Simulation summary

calcium- and tin-codoped wurtzite GaN, with 12.5% and 12.5% of cation sites occupied, respectively, fully relaxed, single Ga36Ca6Sn6N48 SQS, single domain by LDA (remark: not checked against measurements) -> piezoelectric constant e33 1.14 C/m², piezoelectric constant e31 -0.50 C/m², piezoelectric constant e15 -0.34 C/m², piezoelectric constant e31,f of a clamped film -0.92 C/m²
bare Ru(0001) surface, surface Ru atom (bonded to 9 Ru, and to 2 C of the adsorbate; level with the adsorbate-free surface's top heavy atom; one of 3 alike) beside the adsorbed product of the step RuCp2 → Ru(C5H5)* + C5H5*, areal coverage of 0.99 per square nanometer by r2SCAN on r2SCAN+rVV10 geometries (remark: the product may have lower forms) -> Bader charge of Ru (ground state) 0.09 e, Bader charge of Ru (with the core hole, counting its charge) -0.21 e, range of the initial-state Ru 3d5/2 shifts over the like atoms (highest less lowest) 0.05 eV
the aqueous cleavage of the Ti-N bond of Ti(OH)3-NHTi(OH)3 (a cluster model of the oxidised surface of a nitride of Ti) by water (helped by NH3), 3 further explicit waters, etchant at 1 mol/L, hydrolysis by LC-ωPBE-D3(BJ)/SMD//B3LYP-D4 (remark: this method missed its lab check; includes the metal's uptake of water; the metal may hold too few waters; forms with a further bridge, which can be much lower, were left out) -> Gibbs energy of the reactant complex relative to the separated reactants (25 °C) -40.0 kJ/mol, Gibbs energy of the transition state relative to the separated reactants (Ti-N breaks, 25 °C) -6.1 kJ/mol, Gibbs energy of the product complex relative to the separated reactants (25 °C) -93.9 kJ/mol
pristine Co(0001), bis(cyclopentadienyl)cobalt adsorbed on a full inhibitor layer of acetylacetone (enol) (bound by Hacac → C5H7O2* + ½ H2; 2.7 per nm²), less one molecule per cell,, cell footprint 1.47 nm² by transition-state theory on rev-vdW-DF2//r2SCAN+rVV10 (remark: not checked against measurements; with estimated vibrations) -> Arrhenius activation energy of molecular desorption (250 °C) 1.18 eV, log10 of the rate constant of molecular desorption in s⁻¹ (150 °C) 4.3, log10 of the rate constant of molecular desorption in s⁻¹ (250 °C) 7.0, log10 of the rate constant of molecular desorption in s⁻¹ (350 °C) 8.8
Pca2₁ HfO2 with 9.38% Mn on cation sites, compensated by vacancies on 4.69% of O sites, no applied stress, random alloy modelled by one Hf29Mn3O61 SQS, single-domain, axis convention: 1 the longest axis, 3 parallel to P on the fluorite-referenced branch by PBEsol (remark: not checked against measurements; the polar phase is strongly distorted; uncertain, as one strain is very soft) -> piezoelectric constant d33 1.5 pm/V, piezoelectric constant d31 3.4 pm/V, piezoelectric constant d32 -2.7 pm/V, piezoelectric constant d15 -7.9 pm/V, piezoelectric constant d24 13.6 pm/V
bcc Mo(110) / D513 Cu2Al3(11-20) junction, listed bottom to top, common cell with 11:2 surface unit cells, peak strain 2.3%, successive crystals' close-packed directions rotated 9° by RPBE (remark: the same calculation in r2SCAN missed its lab check; an idealized interface; a lower structure may exist) -> work of adhesion (between the lower Mo and the upper Cu2Al3) 2.87 J/m²
gaseous IrCp(CO)⁻, doublet, anion of: carbonyl(cyclopentadienyl)iridium by ωB97X-D3(BJ) -> shortest Ir-C distance (center to ligand) 1.801 Å, longest Ir-C distance (center to ligand) 2.330 Å, C-Ir-Cp angle 153 degrees
gas-phase dissociative electron attachment e⁻ + Hf(NH2)(NMe2)3 → Hf(NMe2)3⁻ + NH2 by B2GP-PLYP-D3(BJ)//ωB97X-D3(BJ) (remark: not checked against measurements) -> thermochemical threshold energy at 0 K 4.42 eV
gaseous SiH3(OCH2CF3)⁻, doublet, anion of: (2,2,2-trifluoroethoxy)silane by ωB97X-D3(BJ) (remark: the ion is at best metastable) -> shortest Si-H distance (center to ligand) 1.503 Å, longest Si-H distance (center to ligand) 1.572 Å, Si-O distance 1.826 Å, smallest H-Si-H angle 96 degrees, largest H-Si-H angle 110 degrees, smallest H-Si-O angle 91 degrees
dissociation of adsorbed SiH3CH3 into adsorbed CH3 and SiH3 on the Si-terminated (112) surface of tetragonal WSi2 by r2SCAN+rVV10//rev-vdW-DF2 (remark: not checked against measurements) -> reaction energy (each species adsorbed separately) -1.36 eV
gas-phase DEA reaction NiF(OH) + e⁻ → Ni(OH)⁻ + F by PBE0-D3(BJ)//ωB97X-D3(BJ) (remark: not checked against measurements; a ground state's spin is unsure) -> thermochemical threshold energy at 0 K 3.98 eV
GaN, gallium monovacancy adjacent to fluorine at an interstitial site, most stable configuration of each charge state by DD-r2SCAN (remark: not checked against measurements) -> relaxation volume (charge -2, Fermi level at the valence band top) 8.2 Å³, relaxation volume (charge -2, Fermi level at the conduction band bottom) -3.8 Å³, slope of the formation energy with tensile biaxial strain in the (001) plane (charge -2, Fermi level at the valence band top) -139 meV/%, slope of the formation energy with tensile strain under uniaxial stress along [100] (charge -2, Fermi level at the valence band top, minimum over orientations) -59 meV/%, slope of the formation energy with tensile strain under uniaxial stress along [100] (charge -2, Fermi level at the valence band top, maximum over orientations) -23 meV/%